Calculations on HfZrTiS₆ (P3m1) (-1.5% uniaxial strain along [11-20]) with r²SCAN+D3(BJ) yield an E(ε) − E(0) of 2.186 meV atom⁻¹ and a σ_uniaxial (tensile > 0) of -2.205 GPa.
With HSE, we obtain for TiCu₃ (P6₃/mmc) a calculated energy gap of 0.00 eV.
With r²SCAN+D3(BJ), we obtain for Sn₂SSe₃ (Pm) (remark: without LO-TO splitting) a maximum zone-center phonon frequency (no LO-TO splitting) of 300 cm^-1.
Calculations on TiZrSnC (P6₃mc) (on the lattice of ScZrSnC) with r²SCAN yield an electron-phonon resistivity at 300 K of 24.6 μΩ cm.
With r²SCAN, we obtain for PVO₄ (I4₁/amd) a formation energy from the elements of -2.40 eV/atom.
Calculations on MgP2O6 (P-31m) with r²SCAN (remark: without LO-TO splitting) yield a maximum zone-center phonon frequency (no LO-TO splitting) of 905 cm^-1.
Calculations on Ni3Sn (P63/mmc) (+0.8% biaxial strain in the (0001) plane) with r²SCAN yield a lowest zone-center optical phonon frequency (negative if imaginary) of 98.24 cm^-1.
Calculations on In₃AlNP₃ (Cm) (+3.6% shear strain between [001] and [010]) with HSE yield a calculated lowest direct bandgap of 0.164 eV.